ωB97M-V//r2SCAN+rVV10 run on amorphous Ta2O5 surface bearing 4.7 OH groups per nm², tricarbonyl(trimethylenemethane)ruthenium adsorbed on a full inhibitor layer of ethanol (bound by EtOH + OH* → C2H5O* + H2O; 4.7 per nm²), supercell area of 1.27 nm² (remark: not checked against measurements; one patch of a glass that a learned potential made; the slab has a lower form) finished: molecular adsorption energy (negative if bound) = -0.58 eV
optB88-vdW//r2SCAN+rVV10 run on SiOCH model surface of methylated a-SiO2 (2.8 Si-CH3/nm², 1.4 OH/nm²), tetrakis(dimethylamido)hafnium adsorbed on a full inhibitor layer of acetic acid (bound by AcOH + OH* → C2H3O2* + H2O; 0.7 per nm²), supercell area of 1.45 nm² (remark: not checked against measurements; one patch of a glass that a learned potential made; the slab may have a lower form) finished: molecular adsorption energy (negative if bound) = -1.09 eV